Simulation summary

Formula; Symmetry; System; Method; Remark; B_0 [GPa]; experiment
trigonal NaAg₂TlSe₂; #164; -; PET-OMat-S (machine-learned potential); -; 31; -
tetragonal Al₄As₃Sb; #115; -; DFT (PBEsol); -; 67; -
hexagonal NaMg₅; #191; on the lattice of SrMg5; SevenNet-l3i5 (machine-learned potential); -; 23; -
tetragonal Ta₃Si; #82; -; DFT (r2SCAN); -; 220; -
trigonal TiNbNi₂Cd₂; #164; -; PET-OMat-S (machine-learned potential); -; 134; -
Cu9NTe3; Pm-3m; -; PET-MAD-S 1.6 (machine-learned potential); -; 89; -
Cu4MnTe4; I-42m; -; DFT (PBEsol); -; 62; -
CdHgZn3Te5; R3m; -; Stillinger-Weber (force field); -; 49; -
orthorhombic IrCo₃Ni₂; #38; -; DFT (PBEsol); -; 252; -
hexagonal YZr₈; #191; -; DFT (PBEsol); -; 93; -
tetragonal Y₄AlAs₅; #87; -; PET-OMAD-S (machine-learned potential); -; 77; -
CuPtCo2O4; P2/m; -; SevenNet-l3i5 (machine-learned potential); -; 94; -
monoclinic Ga₃AlN₃P; #6; -; PET-MAD-S 1.6 (machine-learned potential); -; 154; -
GaP; Pa-3; on the lattice of GaAs; DFT (r2SCAN); -; 45; unstrained GaP (F-43m): bulk modulus = 88 GPa (293 K)
TaNbNiAl5; Pmm2; -; DFT (r2SCAN); -; 144; -
rhombohedral PdCu₂Li₂; #166; -; DFT (r2SCAN); -; 77; -
tetragonal CrFe₂ZnN; #123; -; DFT (PBEsol); doubtful; 206; -
orthorhombic CdTe; #62; -; rev-vdW-DF2; -; 19; CdTe (F-43m): bulk modulus = 42.9 GPa
hexagonal TiIrGe; #187; -; HISS; -; 234; -
cubic BaSrHgSn; #216; -; DFT-LDA; -; 37; -
monoclinic LaTlInSbSe₄; #10; -; PET-MAD-S 1.6 (machine-learned potential); -; 38; -
cubic TiTaMoCo; #216; -; DFT (r2SCAN); -; 212; -
orthorhombic GeSiO₄; #65; -; rigid-ion Morse (force field); -; 295; -
cubic NbCu₃; #221; on the lattice of NbRu3; DFT (r2SCAN); doubtful; 117; -